When the etch step (*O)2SiF2 + CF3(g) → (*O)SiF2• + *OCF3 (CF3• breaking the Si-O back bond, from the O side) on amorphous SiO$_{2}$ with a surface F coverage of 4.1 nm⁻² (at a site with one Si that starts bonded to F at 1.56, F at 1.58, O at 1.60 and O at 1.61 Å, whose 1.61 Å bond breaks, 1.45 nm² cell) is calculated with transition-state theory on r2SCAN+rVV10 (remark: this method missed its lab check on barriers; a lower path may exist; one patch of a glass that a learned potential made; one site of one small amorphous model; semilocal DFT tends to lower or remove radicals' barriers; the surface is metastable, as it has a lower form), the decadic logarithm of the barrier-crossing frequency per vacant site in s⁻¹ from the gas at 1 Torr and 25 °C is -35.0, the decadic logarithm of the barrier-crossing frequency per vacant site in s⁻¹ from the gas at 1 Torr and 250 °C is -19.2, the decadic logarithm of the barrier-crossing frequency per vacant site in s⁻¹ from the gas at 1 Torr and 600 °C is -10.6, the log10 of the rate constant in s⁻¹ for passage from the adsorbed state through the TS at 25 °C is -29.1, the log10 of the rate constant in s⁻¹ for passage from the adsorbed state through the TS at 250 °C is -11.5 and the log10 of the rate constant in s⁻¹ for passage from the adsorbed state through the TS at 600 °C is -2.1.
We ran transition-state theory on rev-vdW-DF2//r2SCAN+rVV10 on the etch step (*Ge)2(*GeH)Ge(NH2) + HCl(g) → (*Ge)2GeCl(NH2) + *GeH2 (HCl breaking the Ge-Ge dimer bond) on H-terminated Ge(100)-(2×1) (one H per dimer atom) (1.28 nm² cell) (remark: r2SCAN+rVV10 missed its lab check on barriers; a higher saddle may lie on the way) and found that its decadic logarithm of the barrier-crossing frequency per vacant site in s⁻¹ from the gas at 1 Torr and 250 °C is -3.7 and its decadic logarithm of the barrier-crossing frequency per vacant site in s⁻¹ from the gas at 1 Torr and 600 °C is -1.0.